Calculated properties

Q: What does PBEsol+DMFT give for Ti₄ZnCoN₂ (space group Amm2) ((010) biaxial strain, ε = -2.4%)?
A: The largest paramagnetic-state d-shell local moment at long times is 0.208 μ_B, the largest instantaneous d-shell magnetic moment is 1.615 μ_B and the effective mass enhancement is 1.253.

Q: What does r²SCAN give for In₂Al₃GaAs₄Sb₂ (space group Cm) (remark: doubtful: the gap is so narrow that the bands may be inverted)?
A: The conduction-band effective mass is 0.07 m0.

Q: What does PBEsol give for Ca₂SiF₈ (space group C2/m)?
A: The theoretical smallest valence-to-conduction band gap at the same k-point is 7.255 eV.

Task: estimate the LDA result for ordered GaSb₀.₂As₀.₈ (space group I4̄).
Answer: conduction-band effective mass 0.02 m0

Q: What does PET-OMat-S (machine-learned potential) give for CdIn₂GeSbAs₃ (space group Cm)?
A: The average volume per atom is 30 Å³ per atom.

Q: What does r²SCAN give for Ni₂Al₃ (space group P6₃/mmc)?
A: The E_f is -0.3 eV atom⁻¹.
In experiments on Ni2Al3 (δ, P-3m1), the formation enthalpy is -282.6 kJ/mol.

Q: What does optB88-vdW give for Fe₂Co₃Ge (space group P3̄m1) (remark: doubtful: it includes the strain energy of another functional's geometry)?
A: The E_f is -0.1 eV atom⁻¹.

Q: What does PBEsol give for TiMnRu₂ (space group P4/mmm)?
A: The c12 is 126.8 GPa, the c13 is 172.4 GPa, the c33 is 364.4 GPa, the c44 is 134.6 GPa, the maximum site-projected spin moment is 3.026 μ_B and the Hill-averaged Poisson ratio is 0.285.